Calculated properties

Mg2La3In intermetallic (space group C2/m), substitutional Ge impurity at the In site, 1 in 4 by HSE -> density of states within about 0.4 eV of the Fermi level 0.725 states/eV per atom
ordered Hf0.5Zr0.5Si (space group P4/mmm) by r²SCAN -> density of states within about 0.2 eV of the Fermi level 0.218 states/eV per atom, mean Fermi velocity 4.144 10⁵ m/s